| Compound | Space group | System | Method | Remark | Surface energy σ [J/m²] |
|---|---|---|---|---|---|
| tetragonal YFeIrSi2(100) slab | I-4m2, No. 119 | 8.0 Å thin film | HSE06 | doubtful: it includes the strain energy of another functional's geometry | 1.6 |
| tetragonal Sr3Au2Sn(110) slab | P4/mmm, No. 123 | 10.7 Å thin film | HSE12 | doubtful: it includes the strain energy of another functional's geometry | 0.5 |